Compound  Case  Functional  Remark  ε(+3/+2) − E_VBM, a-In2O3 [eV]
germanium on the indium site near the interface of a-HfO2 on a-In2O3  3.1 Å into the amorphous In2O3 from interface 1  HISS  one site in one model; a metastable level in HSE06; the glass itself may hold the carrier; includes a wider rearrangement of the stack; the same calculation in HSE06 missed its lab check  2.61